DFT results

Within r2SCAN+rVV10, Te substituting for Se in HgZnSSe (P2221) (25% Te) is found to have a theoretical widest gap near the Fermi level of 0.375 eV and a theoretical gap between filled and empty levels of 0.375 eV.

PbGe4O9 (P-6c2) was studied in DFT (PBEsol), where its electron effective mass equals 0.75 electron masses.

Within DFT (PBEsol), the (010) face of AlCo3Mn2 (No. 65) (11.9 Å thick layer) is found to have a mean distance to the nearest neighbour of 2.414 Å, a distance between the film's outermost nuclei of 9.871 Å and a shortest distance between two atoms of 2.405 Å.

The (010) surface of CaPb2Te3 (Immm) (6.4 Å film) was studied in HSE06 hybrid DFT, where its theoretical band gap equals 1.92 eV.

Ag3CuZn12 (No. 123) was studied in LAK, where its density of states within about 0.4 eV of the Fermi level equals 0.246 states/eV per atom.

Neutral antisite Sc on the Pd sublattice in AgGaPd2Sc4 (No. 166) (32-atom supercell) was studied in DFT (PBEsol), where its density of states within about 0.4 eV of the Fermi level equals 0.878 states/eV per atom.

Al2GaIn3N6 (No. 5) was studied in DFT (PBEsol), where its hole mass (harmonic mean over directions) equals 0.331 m_e, its shear modulus (Hill average) equals 77.65 GPa, its Young's modulus (Hill average) equals 201.1 GPa, its Poisson's ratio (Hill average) equals 0.295 and its Vickers hardness (empirical estimate) equals 11.73 GPa.

A neutral interstitial O atom in ordered Hf0.2Zr0.8C (No. 12) (30-atom supercell) was studied in r2SCAN+rVV10, where its density of states within about 0.4 eV of the Fermi level equals 0.151 states/eV per atom.

The (110) face of ZrGeO4 (zirconium germanate) (No. 141) (11.9 Å thick layer) was studied in HSE06 hybrid DFT, where its theoretical smallest direct gap equals 5.534 eV.

Within HISS+SOC, the (100) face of AsPdY (No. 62) (3.5 Å thick layer) (remark: doubtful: it includes the strain energy of another functional's geometry) is found to have a surface energy of 1.30 J/m².

Within DFT (PBEsol), AlGa3P2Sb2 (No. 160) is found to have a lowest optical phonon at the zone centre (negative if imaginary) of 40.70 cm⁻¹.

As2Ba8Hg3P6Zn (No. 1) was studied in HSE06 hybrid DFT (remark: doubtful: it includes the strain energy of another functional's geometry), where its energy of mixing from Ba4Hg2AsP3 and Ba4Zn2AsP3 in the P1 structure equals 3.011 meV/atom.